Co2 Hf1 Pt2 in I4/mmm, No. 139
functional: GGA-PBEsol
mass density: 15.06 g/cm³
mean NN distance: 2.541 Å
a: 3.415 Å
unit-cell edge length c: 12.98 Å
Pt-site bond length averaged over the 5 nearest neighbours: 2.582 Å